compound, space group, case, functional, remark, result, measured
CaMgNi2In4, Amm2, "(010) surface, 10.5 Å film", r²SCAN, doubtful, density of states within about 0.2 eV of the Fermi level 0.500 states/eV per atom, -
Y2NiN2, I4/mmm, -, r²SCAN, -, density of states within about 0.2 eV of the Fermi level 0.175 states/eV per atom, -
Mg2RhAu, Fm-3m, -, r2SCAN+SOC, -, density of states within about 0.2 eV of the Fermi level 0.466 states/eV per atom; mean Fermi velocity 5.794 10⁵ m/s, -
CsBr, -, "(10-10) film, about 13 Å thick, with K for the outermost Cs", HSE06, -, calculated smallest direct gap 5.080 eV, -
Y3PdAl5, P-62m, -, r²SCAN, -, lattice constant a 6.992 Å; lattice constant c 4.382 Å; density 4.547 g/cm³; mean distance to the nearest neighbour 2.792 Å; shortest distance between two atoms 2.731 Å, -
Mg3MoO6, R-3, "neutral H interstitial, 40-atom cell, from the pure elements", HSE06, -, formation energy 0.00 eV, -
Cu2Au3Zr3, #189, "(10-10) face, t_film = 5.9 Å", SOGGA, -, calculated band gap 0.00 eV, -
HoCuPb, P63mc, -, TM, doubtful: it includes the strain energy of another functional's geometry, formation energy -0.38 eV/atom, -
WV, #221, "substitutional Zr impurity at the vanadium site (Zr_{V}), 1 of 16 replaced", GGA-PBEsol, -, substitution energy 1.39 eV, -
SnTi2Ca2O8, #12, "(100) face, t_film = 10.4 Å", GGA-PBEsol, -, electron affinity 0.93 eV, -
zinc-blende CdSe, F-43m, -, r²SCAN, -, calculated band gap 1.02 eV, "band gap 1.7 eV (sphalerite, 300 K, direct)"
BaZnO2, Pna21, "(010) surface, 7.3 Å film", GGA-PBEsol, -, surface energy 0.55 J/m2, -
PdPtFe2, #123, -, PBEsol+SOC, -, "density of states within about 0.2 eV of the Fermi level 0.645 states/eV per atom; largest spin moment on one atom 2.886 μB; largest orbital moment on one atom, in size 0.066 μB", -
CrLiK2F6, #225, "substitutional Pt impurity at the Cr site (Pt_{Cr}), 1 of 4 replaced", r²SCAN, doubtful: two programs disagree under PBEsol, substitution energy 7.52 eV, -
Ti3ZrHfN5, #107, -, HSE06, -, formation energy -1.77 eV/atom, -
Ga4V2Hf, #139, "neutral missing Ga atom (Va_{Ga}), 28-atom host supercell", r²SCAN, -, density of states within about 0.4 eV of the Fermi level 0.528 states/eV per atom, -
Mg4GaSn, P4/mmm, "(101) surface, 7.6 Å film", r²SCAN, -, mean distance to the nearest neighbour 2.771 Å; distance between the film's outermost nuclei 5.402 Å; shortest distance between two atoms 2.697 Å, -
ScVO3, Pnma, "(001) surface, 7.5 Å film", GGA-PBEsol, -, work function 3.78 eV, -
Ga3Zr2Mg3, #47, -, vdW-DF-C09, -, density of states within about 0.4 eV of the Fermi level 0.354 states/eV per atom, -
AgBr3, R-3m, "(11-20) surface, 4.2 Å film", GGA-PBEsol, -, calculated smallest direct gap 1.292 eV, -
Cu2GeSSe2, Cmc21, -, GGA-PBEsol, doubtful: the gap is so narrow that the bands may be crossed or inverted, calculated smallest direct gap 0.110 eV, -
AlGa6InN8, #115, "neutral In-on-Ga antisite defect (In_{Ga}) (site 1 of 2), 32-atom host supercell, chemical potentials taken from the elemental phases", GGA-PBEsol, -, formation energy 1.50 eV, -
Cu2RuHf3, #123, -, PET-OMAD-S (machine-learned potential), -, elastic constant C44 59.96 GPa; Poisson's ratio (Hill average) 0.327; longitudinal speed of sound in a polycrystal 4.104 km/s; transverse speed of sound in a polycrystal 2.079 km/s; elastic Debye temperature 272.7 K, -
RuWGe2, #225, "neutral W-on-Ru antisite defect (W_{Ru}), 32-atom host supercell", r²SCAN, -, density of states within about 0.4 eV of the Fermi level 0.789 states/eV per atom, -
SrBa2B2O6, #166, "substitutional Si impurity at the B site (Si_{B}), 1 of 8 replaced", r2SCAN+D3(BJ), -, net spin moment of the cell 1 μB; largest spin moment on one atom 0.075 μB, -
ScRbTe2, #194, "(11-20) face, t_film = 4.3 Å", HSE06, -, calculated smallest direct gap 2.650 eV, -
NiCo2ScC, #123, "neutral missing Ni atom (v_{Ni}), 30-atom host supercell, chemical potentials taken from the elemental phases", HSE06, doubtful: it includes the strain energy of another functional's geometry, formation energy 1.23 eV, -
Al2AuCuSe4, #82, -, r²SCAN, -, bulk modulus 70 GPa, -
BaTeSeS, #25, -, r²SCAN, -, volume 30.2 Å³/atom, -
Hf2BiNaO6, #146, -, HSE06, -, calculated widest gap near the Fermi level 4.584 eV; calculated gap between filled and empty levels 4.584 eV, -
HgCu2SiSe2Te2, #39, -, r2SCANh, -, onset of strong absorption (10 per μm) 2.026 eV; reflectance at 589 nm 36.84 %; refractive index at 589 nm 3.980; extinction coefficient at 589 nm 0.636; refractive index at 193 nm 2.082; extinction coefficient at 193 nm 1.861, -
InLa2CaO, #10, "substitutional Fe impurity at the In site (Fe_{In}), 1 of 6 replaced", MGGAC, -, density of states within about 0.4 eV of the Fermi level 0.491 states/eV per atom; spin polarisation near the Fermi level -1.75 %; net spin moment of the cell 1.726 μB; largest spin moment on one atom 3.154 μB, -